DFT results

* scheelite-type potassium tetraoxotechnetate(VII) (I41/a), (101)-oriented surface, outermost layer O, subsurface O, Tc and O, from the bulk band edges: HSE06 valence band maximum below the vacuum level 9.8 eV
* Ta2N (P-31m), (10-10) surface, ending in half a plane of Ta2N over Ta2N: r2SCAN E_surf 3.0 J/m^2
* barium tetragermanate-type BaSi4O9 (P321), Cr substitutional on Si (Cr_Si), Wyckoff position 6g (0.15, 0.66, 0.41): r²SCAN with HSE06 band edges ZPL position for hole capture by a center of charge -1 3.70 eV, lattice relaxation energy for hole capture by the -1 charge state 1.26 eV, average phonon energy for hole capture in charge state -1 83 meV, HR factor S, lower limit (h⁺ capture, charge state -1) 15.2, classical activation energy for non-radiative capture of a hole by the defect with charge -1 1.18 eV, luminescence peak if a centre of charge -1 captures a hole radiatively 2.44 eV
* Sr2CaAg2Al7 (R-3m), (10-11) surface, ending in half a plane of Ca over Al: r2SCAN tensile surface stress τ averaged over in-plane directions 1.0 N/m